Simulation summary

According to DFT-PBEsol, a substitutional iron atom (Fe_Nb) in Nb [Im-3m] (1 in 32) has an energy of substitution of 0.06 eV. According to DFT-PBEsol, a neutral interstitial nitrogen atom (N_i) in La2PtAl3 [R-3m] (24-atom cell) has a mean density of states in a window of roughly ±0.4 eV centred on E_F of 0.553 states/eV per atom. At the SCAN+rVV10 level, a neutral vacancy on the tantalum sublattice (V_Ta) in Hf2TiTaN [P4/mmm] (40-atom cell) shows a mean density of states in a window of roughly ±0.4 eV centred on E_F of 0.710 states/eV per atom. According to DFT-r2SCAN, a neutral vacancy on the palladium sublattice (V_Pd) in WPd2 [Immm] (27-atom cell) has a mean density of states in a window of roughly ±0.4 eV centred on E_F of 0.561 states/eV per atom. According to DFT-HSE06, a (001) slab of Ti5VRh6 [Immm] (6.0 Å film) has a mean density of states in a window of roughly ±0.2 eV centred on E_F of 0.461 states/eV per atom. According to DFT-r2SCAN, the (010) surface of MnFe6Al5 [Cmmm] (6.0 Å film) (remark: doubtful) has a workfunction of 4.62 eV. At the DFT-HSE06 level, a (11-20) slab of PtCu2 [P-3m1] (4.0 Å film) shows a workfunction of 4.74 eV. At the DFT-PBEsol level, a (100) slab of SrMn2C2 [I4/mmm] (5.3 Å film) shows a workfunction of 3.51 eV.